Calculated properties

Crystal, Space group, Method, Result
ordered MgSe0.5S0.5, "P3m1, #156", r²SCAN shifted to the HSE06 gap, ordinary refractive index at 589 nm 2.09; nc(589 nm) 2.11
ThAgLi2Cl8, "P-1, #2", r²SCAN+rVV10 shifted to the HSE06 gap, real part of the refractive index at 589 nm with the electric field 39° off the a axis 1.83; refractive index n at 33° from [010] (λ = 589 nm) 2.20; RI at 589 nm (35° from the c axis) 2.15
LaLiOTe, "P4/nmm, #129", r²SCAN shifted to the HSE06 gap, ordinary refractive index at 589 nm 2.57; nc(589 nm) 2.48
AgGe2BO6, C2/c, r²SCAN shifted to the HSE06 gap, nb(589 nm) 1.75; real part of the refractive index at 589 nm with the electric field 3° off the a axis 1.75; refractive index approximately perpendicular to (001) at a wavelength of 589 nm 1.78
Na2MnO2, C2/c, r²SCAN+U shifted to the HSE06 gap, n(589 nm) nearly ⊥ bc 1.86; nb(589 nm) 1.87; RI at 589 nm (8° from the c axis) 1.87
VFrTe2, "C2/c, #15", r²SCAN+rVV10 shifted to the HSE06 gap, refractive index approximately perpendicular to (001) at a wavelength of 589 nm 1.89; real part of the refractive index at 589 nm with the electric field 9° off the a axis 2.29; nb(589 nm) 2.43
VGa2NaO6, "C2/c, #15", r²SCAN shifted to the HSE06 gap, nb(589 nm) 1.88; RI at 589 nm (56° from the c axis) 1.88; real part of the refractive index at 589 nm with the electric field 31° off the a axis 1.91
Mo2MnFrO8, "C2/m, #12", r²SCAN+U shifted to the HSE06 gap, real part of the refractive index at 589 nm with the electric field 11° off the a axis 1.84; RI at 589 nm (10° from the c axis) 1.89; nb(589 nm) 1.89
VULiO6, "P-1, #2", r²SCAN shifted to the HSE06 gap, refractive index n at 39° from [010] (λ = 589 nm) 1.90; real part of the refractive index at 589 nm with the electric field 47° off the a axis 1.93; RI at 589 nm (39° from the c axis) 1.97
CrBeLa3S7, "P63, #173", r²SCAN shifted to the HSE06 gap, ordinary refractive index at 589 nm 2.80; nc(589 nm) 2.89
InCrWO6, P-31c, r²SCAN+U shifted to the HSE06 gap, ordinary refractive index at 589 nm 2.34; nc(589 nm) 2.21
YTeAt, Pmmn, r²SCAN shifted to the HSE06 gap+SOC, refractive index at 589 nm for light polarized along a 3.17; nb(589 nm) 3.25; nc(589 nm) 2.81
Ag4SiS4, C2, r²SCAN shifted to the HSE06 gap, real part of the refractive index at 589 nm with the electric field 14° off the a axis 2.74; RI at 589 nm (17° from the c axis) 3.10; nb(589 nm) 3.10
ThCeN2Te, "I4mm, #107", r²SCAN shifted to the HSE06 gap, ordinary refractive index at 589 nm 3.80; nc(589 nm) 3.71
C13H13O5PW, "P-1, #2", r²SCAN+rVV10 shifted to the HSE06 gap, refractive index n at 23° from [010] (λ = 589 nm) 1.99; RI at 589 nm (16° from the c axis) 2.09; real part of the refractive index at 589 nm with the electric field 18° off the a axis 2.11
SnLiNaO3, "C2/m, #12", r²SCAN shifted to the HSE06 gap, refractive index along c* at a wavelength of 589 nm 1.77; refractive index at 589 nm for light polarized along a 1.82; nb(589 nm) 1.83